DFT results

Sr3Al2MoO9 (space group P-3m1), N substituting for O (next to 1 Al and 1 Mo), 11.1% N
functional: DFT (LDA)
remark: doubtful
total spin magnetic moment of the cell: 0.282 μB
max. atomic spin moment ms: 0.059 μB

InGaS₂(010) slab (space group P2₁/m, monoclinic), 9.2 Å thick
functional: DFT-PBEsol
valence band maximum below the vacuum level: 4.9 eV

Y₂FeGa₆, (111)-oriented film, roughly 15 angstroms thick, using the ordered phase's crystallographic axes
functional: PBEsol+DMFT
largest screened d-shell local moment in the paramagnetic phase: 1.361 μB
highest instantaneous on-site magnetic moment of the d electrons: 2.077 μB
mass enhancement m*/m: 2.205

LaCu₂P₂ (space group P4/nmm, tetragonal)
functional: PET-MAD-S 1.6 (machine-learned potential)
C44: 60.43 GPa
νH: 0.324
longitudinal sound speed in the polycrystalline material: 4.740 km s⁻¹
vt (polycrystal): 2.419 km s⁻¹
θD from elastic constants: 315.7 K

Hf2Nb2CN2 (space group Imm2)
functional: r²SCAN+SOC
remark: doubtful: it includes the strain energy of another functional's geometry
enthalpy of formation: -1.2 eV/atom

TlLaCu₂Cl₆ (space group R3̄, rhombohedral)
functional: PET-MAD-S 1.6 (machine-learned potential)
bulk modulus B0: 19 GPa

Sr2Ca2Zn3 (space group R-3m), (10-11) surface, 8.9 Å film
functional: PET-OMat-S (machine-learned potential)
surface energy γ: 0.5 J/m²

Ni₂SnAs (space group Pmmn, orthorhombic), Ge_{Sn} defect, substitution level 1/8
functional: DFT-r2SCAN
substitutional energy: 0.2 eV

Ba₃Fe₂O₅Br₂ (space group I2₁3, cubic), F_{O} defect (4-fold site), substitution level 1/10
functional: PBE0
remark: not the ground state; doubtful
calculated widest gap in the density of states around EF: 2.080 eV

CsNa₂As (space group Pmmn, orthorhombic), Va_{Na}[0] defect, 32-atom simulation cell, with respect to the elemental phases
functional: DFT-PBEsol
formation energy E_f: 1.0 eV

Au4Si (space group I-42m), (110) surface, 8.0 Å film
functional: DFT-r2SCAN
calculated band-gap energy: 0.0 eV

WRhPtNi(100) slab (space group I4̄m2, tetragonal), 7.6 Å thick
functional: rev-vdW-DF2
vacuum work function: 5.3 eV

TlPO4 (space group Cmcm), Sn substituting for Tl, 1 in 6
functional: DFT-r2SCAN
lattice parameter a: 5.424 Å
cell parameter along the b axis: 8.145 Å
unit cell dimension c: 7.130 Å
avg. dopant–NN distance (6 neighbors): 2.074 Å
per-atom volume change ΔV/V0: 0.017 %

InSn2Te4 (space group I-42d), (110) surface, 3.7 Å film
functional: DFT-PBEsol
surface energy γ: 0.3 J/m²

Nb6WRh (space group I4/mmm)
functional: BEEF-vdW
mean density of states in a window of roughly ±0.4 eV centred on EF: 0.822 states/eV per atom

Na₂LiBa₃SbBi₂ (space group Amm2, orthorhombic)
functional: DFT-PBEsol
electron band mass: 0.27 m_e

Ga₄BAs₅ (space group I4̄, tetragonal), Va_{As}[0] defect (next to 4 Ga), 40-atom simulation cell, with respect to the elemental phases
functional: DFT-r2SCAN
remark: doubtful
formation energy E_f: 3.5 eV

CrGa2S4 (space group P-3m1), sheet, 1 layer
functional: r²SCAN+rVV10
magnetic moment per atom: 0.6 μB/atom

Ti6Ni7Al16 (space group Fm-3m), Si substituting for Al (12-fold site), 1 in 16
functional: BEEF-vdW
substitutional energy: -0.3 eV

ZrRu₂Sn (space group P4/mmm, tetragonal), Ru_{Sn}[0] defect, 32-site supercell
functional: DFT (LDA)
calculated HOMO-LUMO gap: 0.000 eV

Ta₅W₄Al(101) slab (space group P4/mmm, tetragonal), 9.6 Å thick
functional: DFT-HSE06
vacuum work function: 3.9 eV

Ca₂SnS₄ (space group Ama2, orthorhombic), Sn_{Ca}[0] defect (8-fold site), 28-atom simulation cell, with respect to the elemental phases
functional: PBEsol+D3(BJ)
remark: doubtful: it includes the strain energy of another functional's geometry
formation energy E_f: 3.6 eV

Hf₂VS₃Se₃ (space group P1, triclinic), Va_{Hf}[0] defect (next to 3 S and 3 Se), 36-atom simulation cell, with respect to the elemental phases
functional: r²SCAN+D3(BJ)
remark: doubtful: it includes the strain energy of another functional's geometry
formation energy E_f: 7.2 eV

MgIn2Se4 (space group P-42m), Sb substituting for Se, 1 in 16
functional: DFT-r2SCAN
lattice parameter a: 5.844 Å
unit cell dimension c: 6.001 Å
avg. dopant–NN distance (3 neighbors): 2.800 Å
per-atom volume change ΔV/V0: 1.932 %